DFT results

sodium cesium selenide NaCsSe in P4/nmm, No. 129 | hybrid DFT (HSE06) | theoretical smallest direct gap: 2.446 eV
tetragonal ZrSrO3 in I4/mcm, No. 140, (001) plane strained biaxially by +2.4% | DFT-PBEsol | theoretical smallest direct gap: 3.625 eV
MgPb2SSe2 in Immm, No. 71, (010) plane strained biaxially by +3% | PBE0@PBE | theoretical smallest direct gap: 2.104 eV
strontium aluminum hafnium oxide SrAl2HfO6 in R32, No. 155 | hybrid DFT (HSE06) | theoretical smallest direct gap: 5.416 eV